Computed values

Crystal & Case & Method & Remark & Result \\
\hline
amorphous 2:1:1 indium-gallium-zinc oxide & O atom (bonded to 2 In and 1 Zn; 3.15 Å from the defect) at an O vacancy (charge 0; the missing O was bonded to 3 In and 1 Zn; nearest metals Zn at 1.7 Å, In at 1.8 Å, In at 2.2 Å, In at 2.6 Å and Zn at 3.5 Å) & HSE06 on r²SCAN geometries & such values missed their lab check; a learned potential made the glass & quadrupole coupling C_Q of ¹⁷O 6.69 MHz \\
6-cation-layer α-Ga$_{2}$O$_{3}$(11$\bar{2}$0) slab (corundum, R$\bar{3}$c) in vacuum & reference cell for hkl: 5.0 × 5.0 × 13.4 Å, adsorbate loading per face: 2 HF per 39 Å² & r²SCAN on r²SCAN+rVV10 geometries & not checked against measurements & surface energy (mean of both faces, relative to the crystal and free HF at 0 K) -0.05 J/m2; energy relative to the bulk β (C2/m) phase and free HF at 0 K 19.4 meV per cation; energy of the crystal that it was cut from relative to the bulk β (C2/m) phase 28.6 meV per cation; energy change from the bare film (per HF taken up, negative if favorable) -2.019 eV \\